CsBi2F7 (Pmmn), no spin; DFT (r2SCAN); E$_{f}$ -2.7 eV/atom
indium trifluoride (R$\bar{3}$c, no. 167); r2SCAN+rVV10, averaged at 300 K; mean hole effective mass m$_{h}$* 6.60 mₑ
Ni$_{2}$ErAs$_{2}$ (I4/mmm, no. 139); DFT (r2SCAN); density ρ 9.25 g/cm^3; formation energy with respect to competing phases 78 meV per atom; electronic DOS g(E$_{F}$) 0.31 per eV per atom
PbHf$_{2}$ (I4/mmm, no. 139), (110) face; r2SCAN+rVV10; surface energy γ 1.6 J m⁻²